First-principles data

Calculations on gaseous PMe(OiPr) (name: isopropoxo(methyl)phosphorus) with ωB97M-V//ωB97X-D3(BJ) (remark: not checked against measurements) yield an adiabatic ionization energy of 6.80 eV.

Calculations on gaseous SbCl2(NHtBu) (name: (tert-butylamido)dichloroantimony) with CCSD(T)//ωB97X-D3(BJ) (remark: not checked against measurements; the ion is at best metastable) yield an adiabatic ionization energy of 8.46 eV.

With B2GP-PLYP-D3(BJ)//ωB97X-D3(BJ), we obtain for gaseous Co(EtCp)(OH) (name: (ethylcyclopentadienyl)(hydroxo)cobalt) (remark: not checked against measurements; a ground state's spin is unsure) an adiabatic ionization energy of 6.72 eV.

With CCSD(T)//ωB97X-D3(BJ), we obtain for gaseous NbF5(PH3) (name: pentafluoro(phosphine)niobium) (remark: not checked against measurements; DFT may falsely share the charge between the ion's pieces) an adiabatic ionization energy (the cation is in loosely held pieces) of 9.80 eV.